Calculated properties

TASK gives a carbon-for-nitrogen substitution in B5N4P (#82) (1 in 16) a computed widest gap in the density of states around E_F of 3.298 eV and a computed HOMO-LUMO gap of 0.000 eV. r²SCAN predicts that a wurtzite CdO(11-20) slab (3.6 Å film) has an electron affinity χ of 4.63 eV. TM gives Br substituting for S (site 1 of 5) in Pb4Sn2S5Se (Pm) (1 in 20) a computed HOMO-LUMO gap of 0.000 eV. r²SCAN predicts that a manganese-for-copper substitution in spinel GeCu2O4 (#141) (1 in 8) (remark: not the ground state) has a net spin magnetization integrated over the cell of 10 μB and a highest spin magnetic moment among all atomic sites of 3.427 μB. PBEsol predicts that the (111) surface of EuTl3 (Pm-3m) (8.2 Å film) has a surface energy σ of 0.62 J/m^2. PBEsol predicts that AgAl8 (#139) has an average volume per atom of 16.2 Å³ per atom. PBEsol gives an Ag7Al(100) slab (#139) (10.1 Å film) a vacuum work function of 4.36 eV. HSE06 gives the (10-11) surface of Co2Al3 (R-3m) (7.1 Å film) a computed VBM–CBM gap of 0.00 eV. BEEF-vdW predicts that a La3In2Ga2(010) slab (#12) (6.2 Å film) has an electronic density of states near the Fermi level (within about 0.2 eV) of 1.025 states/eV per atom. r²SCAN gives a neutral P vacancy (site 3 of 4) in InAl2P3 (R3) (48-atom cell) an average outward displacement of the defect's nearest neighbors of -0.165 Å and a maximum host-atom displacement Δr_max of 0.859 Å. HSE06 gives a manganese-for-nickel substitution in V6IrNi (#200) (1 in 4) an electronic density of states near the Fermi level (within about 0.4 eV) of 0.559 states/eV per atom. r²SCAN predicts that Se substituting for O in SrB2MnO6 (R-3) (1 in 24) has a computed widest gap in the density of states around E_F of 1.588 eV and a computed HOMO-LUMO gap of 1.588 eV. HSE06 predicts that the (11-20) surface of KNaPH (P3m1) (12.4 Å film) has a computed lowest direct band-gap energy E_dir of 1.567 eV. HSE06 gives P substituting for Te in Sc6RuTe2 (P31m) (1 in 6) a ΔE_sub of -0.56 eV. r²SCAN+rVV10 gives Ni3Sn2Sb2 (#8) an average volume per atom of 17.9 Å³ per atom. r²SCAN+rVV10 gives a neutral cesium-site vacancy in CsLaSTe (#160) (28-atom cell, from the pure elements) a defect formation energy of 3.34 eV. r²SCAN predicts that a molybdenum-for-titanium substitution (site 2 of 2) in Zr4Ti3N7 (#2) (1 in 6) has a lattice parameter along the a axis of 3.153 Å, a lattice constant b of 7.059 Å, a lattice parameter c of 7.685 Å, an average nearest-neighbor distance at the 6-coordinate dopant site of 2.246 Å and a lattice volume change on a per-atom basis of 0.281 %. GAM predicts that a Ni3AgSn2Sb(010) slab (#8) (4.1 Å film) has a vacuum work function of 4.21 eV. PBEsol predicts that a Mg2Cd3Te5(100) slab (#44) (6.9 Å film) has a surface energy σ of 0.33 J/m^2. r²SCAN predicts that a chromium-for-lead substitution (6-fold site) in minium (Pb3O4) (1 in 12) has a lattice parameter along the a axis of 8.802 Å, a lattice parameter c of 6.478 Å, an average nearest-neighbor distance at the 6-coordinate dopant site of 1.950 Å and a lattice volume change on a per-atom basis of -4.498 %. r²SCAN gives an Y5P4Sb(11-20) slab (#166) (4.0 Å film) a surface energy σ of 1.19 J/m^2. rVV10 gives a phosphorus-for-sulfur substitution (next to 3 Ti) in TiMoS2Se2 (#156) (1 in 8) a ΔE_sub of 2.15 eV. GAM predicts that PdAg2 (Pnma) has an electronic density of states near the Fermi level (within about 0.4 eV) of 0.326 states/eV per atom. HSE06 predicts that a (001) film of RbAgS3 (about 10 Å thick (on the ordered crystal's own axes), with O for the outermost S) has an electron affinity χ of 2.56 eV. HSE06 gives a Pd3AuSn2Sb6(0001) slab (#148) (7.5 Å film) an electronic density of states near the Fermi level (within about 0.2 eV) of 0.392 states/eV per atom. r²SCAN+rVV10 predicts that the (11-20) surface of Ni2AuSn4 (R-3m) (10.5 Å film) has a surface energy σ of 1.12 J/m^2. OFR2 predicts that a neutral copper-on-arsenic antisite defect (next to 3 Ca and 6 Cu) in CaCuAs (#157) (27-atom cell, from the pure elements) (remark: doubtful: it includes the strain energy of another functional's geometry) has a defect formation energy of 2.10 eV. r²SCAN+D4 predicts that the (100) surface of Cd2SeTe (P4/nmm) (8.3 Å film) has an electron affinity χ of 3.75 eV. HSE06 predicts that a SrInClBr2(010) slab (#11) (9.4 Å film) has an ionization potential (IP) of 6.28 eV. LAK gives a Rb4OBr2(100) slab (#139) (8.1 Å film) a computed VBM–CBM gap of 0.57 eV. HSE06 gives a neutral iridium-site vacancy (site 2 of 3) in Ir3RhAl6 (#156) (30-atom cell, from the pure elements) (remark: doubtful: it includes the strain energy of another functional's geometry) a defect formation energy of 1.69 eV. PBEsol predicts that Sc2SnS4 (#123) has an electronic density of states near the Fermi level (within about 0.4 eV) of 0.320 states/eV per atom, a modulus of rigidity (Hill average) of 38.18 GPa, a Young's modulus (Voigt–Reuss–Hill average) of 98.71 GPa, a second-order elastic constant C11 of 172.3 GPa, a second-order elastic constant C12 of 14.27 GPa and a second-order elastic constant C13 of 36.01 GPa.